With DFT-PBEsol, we obtain for TbN (Fm-3m) (-1.6% uniaxial strain along [111]) a net magnetization of 3.0 μ_B/atom. When unstrained TbN (Fm-3m) is measured, the saturation moment per atom is 3.15 μB (0 K).
With DFT (LDA), we obtain for FeCo4 (I4/mmm) (-1% uniaxial strain along [100]) a net magnetization of 1.7 μ_B/atom. Experiment gives unstrained Fe0.2Co0.8 (alloy) a saturation moment per atom of 1.95 μB.